{"formula": "adsorbed CH2CCHC on Ru(0001) with preadsorbed O at 9.8 atoms/nm²", "case": "surface cell area 1.02 nm²", "xc": "r2SCAN+rVV10//rev-vdW-DF2", "remark": "the same calculation in rev-vdW-DF2 missed its lab check on clean surfaces; the layer rearranges into a higher form than its reference, and a lower one may exist", "formation energy with CH4(g) and H2(g) as reference states [eV]": 5.20, "ΔΔE_ads vs. clean surface (positive = weaker binding) [eV]": 1.49}
{"formula": "O-site Cl in amorphous In-Ga mixed oxide ([In]:[Ga] = 1:1)", "case": "at an O site with original Ga–O bonds of 1.98 and 2.04 Å and In–O bonds of 2.16 and 2.54 Å, EF at the CBM, referenced to ½Cl2 and ½O2", "xc": "HSE06 hybrid DFT", "remark": "a learned potential made the glass; not checked against measurements; one site in one model", "energy required to form the defect in charge state +1 [eV]": 1.77}
{"formula": "SiClN(CH3)2 adsorbed on Si-terminated NiSi2(111)", "xc": "RPBE//rev-vdW-DF2", "remark": "the same calculation in rev-vdW-DF2 missed its lab check", "ΔEf (references: CH4(g), NH3(g), SiH4(g), HCl(g), H2(g)) [eV]": 1.37}
{"formula": "CH3C(CH)CH adsorbed on Mo(110)", "xc": "rev-vdW-DF2", "remark": "this method missed its lab check", "formation energy with CH4(g) and H2(g) as reference states [eV]": 2.10}
{"formula": "N on O's site in amorphous In-Ga-Zn oxide (In:Ga:Zn = 3:1:2)", "case": "at an O site originally bonded to Ga at 1.88 Å, Zn at 1.98 Å, In at 2.11 Å, In at 2.27 Å, Fermi level at the conduction band minimum, against ½N2 and ½O2", "xc": "HSE06 (relaxed in HSE06)", "remark": "a learned potential made the glass; not checked against measurements, and a related check on crystals missed; one site in one model; may include the glass's own relaxation", "energy required to form the defect in charge state +1 [eV]": 5.30, "energy required to form the defect in charge state -1 [eV]": 3.40}
{"formula": "interstitial molecular O2 in low-density amorphous InGaZnO4 (ρ = 4.75 g/cm³)", "case": "void-adjacent site where it sits as triplet O2 in charge state 0, neither O bonded to a metal, EF at the CBM, relative to O2 gas", "xc": "r2SCAN meta-GGA", "remark": "a learned potential made the glass; not checked against measurements, and a related check on crystals missed; without dispersion; one site in one model", "energy required to form the defect in charge state 0 [eV]": -0.16, "energy required to form the defect in charge state -1 [eV]": -0.18}
{"formula": "Rh(C2H5)F2/RhAl(110) with mixed Al/Rh termination", "xc": "optB88-vdW//rev-vdW-DF2", "remark": "the same calculation in rev-vdW-DF2 missed its lab check", "formation energy relative to Rh(s), CH4(g), HF(g) and H2(g) [eV]": 0.28}
{"formula": "CCN adsorbed at the (011) face of IrSi with Si termination (axis convention b < a < c)", "xc": "rev-vdW-DF2", "remark": "this method missed its lab check", "formation energy (gas-phase references: CH4, NH3, H2) [eV]": 4.52}
{"formula": "fluorine substituting for oxygen in amorphous indium gallium zinc oxide (In:Ga:Zn = 1:1:2)", "case": "O site with d(O–Ga) = 1.82 Å and d(O–Zn) = 1.96, 1.97 Å in the defect-free cell, εF at CBM, μ = ½E(F2) and ½E(O2)", "xc": "DD-PBE0", "remark": "a learned potential made the glass; not checked against measurements; one site in one model", "energy required to form the defect in charge state +1 [eV]": -0.25, "energy required to form the defect in charge state -1 [eV]": 0.93}
{"formula": "O-site N in amorphous Ga-Zn mixed oxide ([Ga]:[Zn] = 1:1)", "case": "O site originally coordinated by three Ga at 1.88, 1.88 and 1.97 Å, Fermi level at the CBM, relative to ½N2 and ½O2", "xc": "HISS", "remark": "a learned potential made the glass; not checked against measurements, and a related check on crystals missed; a single hole may be bound too weakly; one site in one model", "energy required to form the defect in charge state 0 [eV]": 4.42}
{"formula": "Cl on O's site in amorphous In-Zn oxide (In:Zn = 1:3)", "case": "mean over sites, Fermi level at the conduction band minimum, against ½Cl2 and ½O2", "xc": "HISS", "remark": "a learned potential made the glass; not checked against measurements; some sites trap no further electrons", "energy required to form the defect in charge state +1 [eV]": 1.78}
{"formula": "CH3O adsorbed on the Ir(111) surface", "xc": "rev-vdW-DF2", "remark": "this method missed its lab check", "formation energy (gas-phase references: CH4, H2O, H2) [eV]": 1.13}
{"formula": "Hf(cyclo[CCHCHCHCH])Cl3 adsorbed on Hf/N-terminated HfN(100)", "xc": "rev-vdW-DF2", "remark": "this method missed its lab check", "formation energy relative to Hf(s), CH4(g), HCl(g) and H2(g) [eV]": -3.35}
{"formula": "CH3N(C)CCHN(CH2)CH2/δ-Ni2Si(100) (Ni-terminated, axes b < a < c)", "xc": "RPBE//rev-vdW-DF2", "remark": "the same calculation in rev-vdW-DF2 missed its lab check", "formation energy (gas-phase references: CH4, NH3, H2) [eV]": 10.95}
{"formula": "CH3CC adsorbed on the Co(0001) surface", "xc": "RPBE//rev-vdW-DF2", "remark": "the same calculation in rev-vdW-DF2 missed its lab check", "formation energy with CH4(g) and H2(g) as reference states [eV]": 3.89}
{"formula": "CH3C(CH2)CH2 on Al-terminated RuAl(100)", "xc": "r2SCAN+rVV10//rev-vdW-DF2", "remark": "the same calculation in rev-vdW-DF2 missed its lab check", "formation energy with CH4(g) and H2(g) as reference states [eV]": 2.89}